Calculations on the Mg<sub>Si</sub>–Ga<sub>Si</sub> center in alpha-quartz silica (charge state -1) with r²SCAN yield an O Bader charge (one atom, 4.6 Å from the defect center) of -1.64 e. With HSE, we obtain for the Sr<sub>Hf</sub>–Si<sub>Hf</sub> center in baddeleyite-type hafnium oxide (charge -1, spin 1/2, about C1 symmetry, nucleus: Hf with 7 O at 1.99 to 2.27 Å, 2.16 Å from the atom with the most spin) (remark: this charge is never the stable one; the isotropic part lacks core polarization) a ¹⁷⁷Hf isotropic hyperfine parameter a<sub>iso</sub> of -19.6 MHz and a ¹⁷⁷Hf dipolar HFC A<sub>dip</sub> (A∥ = A<sub>iso</sub> + 2A_dip) of -0.78 MHz.